DFT results

crystal & space group & case & functional & E_f [eV per atom] \\
\hline
AuCr2SbO4 & C2/m & - & r2SCAN+U+rVV10 & -1.57 \\
TaSi & P213, #198 & - & DFT-r2SCAN & -0.46 \\
YPdGe & Imm2, #44 & - & DFT-r2SCAN & -1.03 \\
Mn2O(PO4) & C2/c, #15 & - & r2SCAN+U & -2.30 \\
Sr8Co3MnGa4As4O12 & P-42m, #111 & - & DFT-PBEsol & -1.95 \\
MnZn2As2 & P-3m1, #164 & - & DFT-r2SCAN & -0.25 \\
Ta2MoO6 & P-31m & - & r2SCAN+U & -2.73 \\
Y3BiO6 & Ibca & - & r2SCAN+rVV10 & -3.24 \\
LaScC2 & C2/m, #12 & spin-restricted & r2SCAN+rVV10 & -0.38 \\
TcNiSi2 & Ibam, #72 & - & DFT-r2SCAN & -0.49 \\
Na3Li3Cu4CoF21 & P1, #1 & - & r2SCAN+U & -2.23 \\
Mn2Rh2S5 & Cmcm, #63 & - & r2SCAN+rVV10 & -0.72 \\
HgBe4Se5 & Pna21, #33 & - & DFT-r2SCAN & -0.77 \\
CuNbO3 & C2/m, #12 & - & r2SCAN+rVV10 & -2.16 \\
GaMo3O6 & P1 & - & DFT-r2SCAN & -1.69 \\
Fr2InCmCl6 & Fm-3m, #225 & - & HSEsol & -1.98 \\
Hf6WSb2 & P-62m, #189 & - & DFT-r2SCAN & -0.32 \\
Sr2RuNbO6 & P63/mmc, #194 & - & DFT-r2SCAN & -2.68 \\
CrNb15O13 & P4/mmm & - & DFT-r2SCAN & -1.97 \\
Mo3PN4 & Cm, #8 & - & r2SCAN+rVV10 & -0.42 \\
AlSn3Sb3 & P63/mmc & - & r2SCAN+rVV10 & 0.20 \\
HfSnMoTe6 & P3 & - & r2SCAN+rVV10 & -0.45 \\
InAlNbSe5 & P1, #1 & - & r2SCAN+rVV10 & -0.89 \\
GeTa2O7 & P42/mmc, #131 & - & r2SCAN+rVV10 & -2.53 \\